DFT results

DFT (r2SCAN) run on (101̄0) trigonal TiCrAs₂ surface (space group P3̄m1, trigonal), As-terminated, with Ti beneath finished: electron work function = 5.04 eV